rVV10 gives Hg3As2I2 (space group C2/m, monoclinic) (pressurized to 2 GPa) a lowest ω_opt(Γ) (< 0 if imaginary) of 25.39 cm^-1.
vdW-DF3-opt2 predicts that wurtzite CdO (space group P63mc) has a lowest ω_opt(Γ) (< 0 if imaginary) of 52.73 cm^-1.